First-principles data

With r2SCAN + T-matrix and Boltzmann transport, we obtain for a Be_Al center in α-Al₂O₃ in R-3c, No. 167 (1×10²⁰ cm⁻³ defects in the -1 charge state, Be displaced from the lattice site on relaxation, without phonon–carrier scattering) (remark: this method missed its lab check on dopants that give free carriers; the defect's scattering is probably a little low) a mode-averaged phonon-defect scattering rate at ν = 2 THz of 0.23 ns⁻¹, a mode-averaged phonon-defect scattering rate at ν = 3 THz of 1.2 ns⁻¹, a mode-averaged phonon-defect scattering rate at ν = 4 THz of 4.1 ns⁻¹, a mode-averaged phonon-defect scattering rate at ν = 6 THz of 46 ns⁻¹, a mode-averaged phonon-defect scattering rate at ν = 8 THz of 64 ns⁻¹ and a mode-averaged phonon-defect scattering rate at ν = 12 THz of 90 ns⁻¹.

Calculations on the Ti-C pair (Ti on Ir's site and interstitial C) in Ir in Fm-3m (108-site supercell) with PBEsol on rescaled r2SCAN geometries (remark: not checked against measurements; the interaction reaches far, so further shells and periodic images may matter; only an order of magnitude, with no vibrational entropy) yield an equilibrium log₁₀[c_pair/(c_1 c_2)] in dilute solution at 100 °C (c_1 and c_2 for unpaired atoms, all concentrations per host atom) of 5.0 and an equilibrium log₁₀[c_pair/(c_1 c_2)] in dilute solution at 400 °C (c_1 and c_2 for unpaired atoms, all concentrations per host atom) of 3.2.

Calculations on Ru on Ir's site in amorphous Ir45Ta55 (mean over sites) with DFT-r2SCAN (remark: not checked against measurements; a learned potential made the glass; only 2 sites gave a value) yield an E_sub with μ_Ru and μ_Ir set to the bulk elements of 0.54 eV.

With DFT-HSE06, we obtain for the v_Al–O_N center in AlN (charge -1, spin 1/2, about C1 symmetry, nucleus: N with 3 Al at 1.86 to 1.88 Å, with the most spin) a ¹⁴N isotropic hyperfine coupling constant of 29.4 MHz, a ¹⁴N anisotropic hyperfine constant b (A∥ = a + 2b) of 36.7 MHz, a ¹⁴N quadrupole coupling constant e²qQ/h of 5.37 MHz, a η_Q of 0.03, a ∫(ρ↑ − ρ↓) dV over the atom's Voronoi cell of 0.809 electrons and a PAW-sphere s spin population of the atom of 0.020 electrons.

With transition-state theory on optB88-vdW//r2SCAN+rVV10, we obtain for the reaction [C2H6N]* + HfCp2Me2 → Me* + [C2H6N]Hf(C5H5)2Me (HfCp2Me2 = bis(cyclopentadienyl)dimethylhafnium) at a full inhibitor layer of bis(dimethylamino)dimethylsilane (bound by SiMe2(NMe2)2 → SiC4H12N* + C2H6N*; 1.3 per nm²) on bare tungsten(110) (1.48 nm² periodic slab, gas held at 10 Pa) (remark: not checked against measurements; with estimated vibrations) a log10(r_net / s⁻¹) per site at 150 °C, competing reactions neglected of -17.7, a log10(r_net / s⁻¹) per site at 250 °C, competing reactions neglected of -15.1 and a log10(r_net / s⁻¹) per site at 350 °C, competing reactions neglected of -13.3.

With PBE0-D3(BJ)/SMD//B3LYP-D4, we obtain for the aqueous cleavage of the Si-H bond of Si(NH2)3-H (a cluster model of hydrogen-rich nitride or polysilazane) by OH⁻ (3 further explicit waters, etchant at 1 mol/L, associative path) (remark: this method missed its lab check; the change with temperature is unreliable) a log10 of the reaction rate per bond in 1/s from the Eyring equation at 80 °C with 1 M etchant of 1.9.

Calculations on a 2-atom Rh cluster on a single sheet of h-BN (adsorption only, no surface reaction) with rev-vdW-DF2 (remark: the same calculation in r2SCAN+rVV10 missed its lab check) yield an energy of the heaped or upright form less the flat-lying form of 0.46 eV.

Calculations on gaseous [In(CF3)3]2 with PBE0-D3(BJ) yield a r_min(In–C), centre to ligand of 2.208 Å, an upper end of the range of central In to ligand C distances of 2.245 Å, an intrinsic atomic orbital charge on the central In of 0.82 e, a Bader charge of the central In atom of 1.40 e and a distance between the two central atoms of 4.469 Å.